DFT results

Calculations on ZrSn3S8 (space group R-3m) with PET-OMAD-S (machine-learned potential) yield an E_form of -0.68 eV/atom.